Task: estimate the WC result for Cs₃AuI₂ (cesium gold iodide) in I4/mmm.
Answer: hole mass (harmonic mean over directions) 1.385 m_e

Task: estimate the r2SCAN result for Sc2MnOs2Sn in P-3m1.
Answer: density 10.56 g/cm³, mean distance to the nearest neighbour 2.761 Å, lattice constant a 4.583 Å, lattice constant c 5.567 Å and mean distance from the Os site to its 14 nearest neighbours 2.992 Å